First-principles data

Q: What does PBEsol give for monoclinic CaZn3O4 (Cm, monoclinic)?
A: The heat of formation is -1.80 eV atom⁻¹.

Q: What does PBEsol give for rhombohedral Al7N5P2 (R3m, rhombohedral)?
A: The heat of formation is -0.97 eV atom⁻¹.